Computed values

transition-state theory on RPBE//r2SCAN+rVV10 run on NiCl2 surface with (10-14) orientation, ligand transfer Cl* + HCOOH → HCOO* + HCl, which hands HCOO to a top Ni atom (originally bonded to 5 Cl), surface unit cell of 1.44 nm² (remark: r2SCAN+rVV10 missed its lab check on barriers; a lower path may exist; the products lie above the transition state) finished: log10 of the rate of passing over the activation barrier in s⁻¹ per available site, gas reactant at 1 Torr, 150 °C = -10.8, log10 of the rate of passing over the activation barrier in s⁻¹ per available site, gas reactant at 1 Torr, 250 °C = -8.5, log10 of the rate of passing over the activation barrier in s⁻¹ per available site, gas reactant at 1 Torr, 350 °C = -7.0, log10(k/s⁻¹) from the adsorbed state at 150 °C = -1.7, log10(k/s⁻¹) from the adsorbed state at 250 °C = 1.1, log10(k/s⁻¹) from the adsorbed state at 350 °C = 3.0
r2SCAN on r2SCAN+rVV10 geometries run on free-standing (101)-cut membrane of rutile-structured TiO2 (P42/mnm) comprising 5 cationic layers, adsorbate-free (remark: not checked against measurements; these methods wrongly put other TiO2 phases below rutile) finished: relative energy with respect to the bulk rutile phase (P42/mnm) = 401.6 meV per cation
ωB97M-V//ωB97X-D3(BJ) run on gas-phase dissociative ionization e⁻ + MgHEt → MgEt + H⁺ + 2 e⁻ (remark: not checked against measurements) finished: thermodynamic threshold (T = 0 K) = 16.46 eV
ωB97M-V//ωB97X-D3(BJ) run on gaseous Ru(CO)4(PMe3), name: tetracarbonyl(trimethylphosphine)ruthenium (remark: not checked against measurements; the ion is at best metastable; a dipole-bound anion wouldn't show in this basis) finished: adiabatic electron affinity EA_ad = -0.08 eV